* S on Si's site near the interface of SiO2 on Si(001) (model 3), 3.7 Å into the Si from interface 1: TASK (remark: one site in one model; one charge is only metastable; the same calculation in HSE06 missed its lab check) defect level (+2/+1) above E_V of silicon -0.39 eV